With r2SCAN+rVV10, we obtain for the reaction O-H* + MoO2Cl2 → O-MoO2Cl* + HCl at a full inhibitor layer of ethanethiol (bound by EtSH + OH* → C2H5S* + H2O; 4.5 per nm²) on amorphous Al$_{2}$O$_{3}$ with 7.2 OH/nm² (1.11 nm² periodic slab model) (remark: an unconfirmed saddle; one patch of a glass that a learned potential made; the slab has a lower form) a reacting H-Cl distance at the transition state of 1.69 Å, a reacting Mo-O distance at the transition state of 1.98 Å, a reacting O-H distance at the transition state of 1.10 Å and a reacting Mo-Cl distance at the transition state of 3.24 Å.
Calculations on the reaction O-H* + MoO2Cl2 → O-MoO2Cl* + HCl at a full inhibitor layer of ethanol (bound by EtOH + OH* → C2H5O* + H2O; 3.4 per nm²), less one molecule per cell, on amorphous SiO2 with 4.1 OH per nm² (1.45 nm² cell) with r2SCAN+rVV10 (remark: one patch of a glass that a learned potential made; the slab has a lower form) yield a reacting H-Cl distance at the transition state of 1.48 Å, a reacting Mo-O distance at the transition state of 2.02 Å, a reacting O-H distance at the transition state of 1.30 Å and a reacting Mo-Cl distance at the transition state of 2.85 Å.